Computed values

Ca3MoO6 in P21/c was studied in r²SCAN, where its electron density of states mass equals 1.5 m_e, its effective density of conduction states at 300 K equals 4.8e+19 per cm³, its distance to the next conduction band equals 0.00 eV, its hole mass equals 5.6 m_e, its hole density of states mass equals 9.1 m_e and its effective density of valence states at 300 K equals 6.9e+20 per cm³.